Compound, Case, Method, Remark, "log10 of the probability of reaction per impinging gas molecule at 300 °C, provided the layer does not block it"
HCHO* → CH2* + O* step on the (0001) facet of Ru precovered with 2.9 TMM per nm², "1.02 nm² cell, tmm: trimethylenemethane", harmonic transition-state theory on RPBE//rev-vdW-DF2, any barrier to entering the layer is left out, -15.8
Al(CH3)3(a) → Al(CH3)2(a) + CH3(a) on oxygen-precovered molybdenum (110) at 6.2 O nm⁻², 1.12 nm² cell, harmonic transition-state theory on optB88-vdW//rev-vdW-DF2, "the same calculation in rev-vdW-DF2 missed its lab check on clean surfaces' barriers; may be too fast, as any rise to the separated fragments isn't counted", 0.0